First-principles data

[r2SCAN meta-GGA] Ni4Ga3Ge (R3): K0 = 164 GPa